(100)-oriented BaIn<sub>6</sub> surface (P4/nbm) by r2SCAN meta-GGA -> surface energy 0.52 J/m2
(20-1)-oriented HgCdSeS surface (Cc) by r2SCAN meta-GGA -> surface energy 0.31 J/m2
Ba<sub>2</sub>Ti<sub>3</sub>O<sub>8</sub> (C2/m) by r2SCAN+U -> calculated energy band gap 3.26 eV
ZrTeSe (P3m1) by r2SCAN+rVV10 -> cell volume per atom 28.4 Å^3/atom
HfNiAl (P-62m) by r2SCAN meta-GGA -> B<sub>0</sub> 158 GPa
Al<sub>2</sub>SnO<sub>5</sub> (Pnnm) by derived from DFT (r2SCAN) -> band gap of the r2SCAN starting point for G0W0 3.31 eV
MnIr<sub>7</sub> (Fm-3m) by PBEsol+DMFT at 600 K with a fixed double counting -> smaller of the magnetic-ion shares of the valence and conduction band edge states in DMFT, taken as 0 when no gap exists or a wide band sets it 0.00 %, average long-lived magnetic moment of the Mn atoms from DMFT 2.70 μB
Ag<sub>2</sub>BeSiTe<sub>4</sub> (I-4) by r2SCAN+rVV10 -> modulus of rigidity (G) 20 GPa, E 52 GPa